orthorhombic CsAuF4 (cesium tetrafluoroaurate) (space group Immm) by r²SCAN+rVV10 => bulk elastic modulus 28 GPa
ErFe4P2 (space group P42/mnm) by r2SCAN meta-GGA => bulk elastic modulus 147 GPa
BaFe2S3 (space group Amm2) by r²SCAN+rVV10 => bulk elastic modulus 45 GPa
tetragonal OsTaW (space group I4mm) by r2SCAN meta-GGA => bulk elastic modulus 306 GPa
rhombohedral GeTe3Tl3 (space group R-3) by r²SCAN+rVV10 => bulk elastic modulus 19 GPa
hexagonal B2KPt3 (space group P6/mmm) by r2SCAN meta-GGA => bulk elastic modulus 175 GPa
tetragonal CaCo4P3 (space group P4/mmm) by r2SCAN meta-GGA => bulk elastic modulus 93 GPa
orthorhombic CaPbSr (space group Pnma) by r²SCAN+rVV10 => bulk elastic modulus 31 GPa
monoclinic AgCdCsO2 (space group P2/c) by r²SCAN+rVV10 => bulk elastic modulus 36 GPa
hexagonal Cu3LaNiZn (space group P-6m2) by r2SCAN meta-GGA => bulk elastic modulus 109 GPa
cubic NNi3O3Sc (space group Pm-3m) by r2SCAN meta-GGA => bulk elastic modulus 215 GPa
tetragonal BeNiTa4 (space group I422) by r2SCAN meta-GGA => bulk elastic modulus 213 GPa